Calculated properties

GeSi$_{7}$ (No. 160), -1.5% equibiaxial strain in (0001); PBEsol; length of lattice vector a: 3.805 Å; unit-cell parameter c: 38.07 Å; theoretical density: 2.810 g cm⁻³; mean nearest-neighbour distance: 2.341 Å; shortest Ge–neighbor distance in the first coordination shell: 2.355 Å; longest Ge–neighbour distance in the first coordination sphere: 2.395 Å
Cd$_{2}$AsCl (No. 160), +1.2% equibiaxial strain in (0001); PBEsol; length of lattice vector a: 4.469 Å; unit-cell parameter c: 20.23 Å; theoretical density: 4.774 g cm⁻³; mean nearest-neighbour distance: 2.611 Å; shortest Cl–neighbor distance in the first coordination shell: 2.788 Å; longest Cl–neighbour distance in the first coordination sphere: 2.962 Å
Ga$_{3}$InO$_{6}$ (No. 8), +1% equibiaxial strain in (001); PBE; length of lattice vector a: 12.93 Å; unit cell dimension b: 3.209 Å; unit-cell parameter c: 5.978 Å; theoretical density: 5.770 g cm⁻³; mean nearest-neighbour distance: 1.914 Å; shortest Ga–neighbor distance in the first coordination shell: 1.844 Å
wurtzite AlP (P63mc); PBEsol; length of lattice vector a: 3.859 Å; unit-cell parameter c: 6.336 Å; theoretical density: 2.355 g cm⁻³; mean nearest-neighbour distance: 2.365 Å [lab value: AlP (cubic, F-43m): density = 2.4 g/cm³ (300 K)]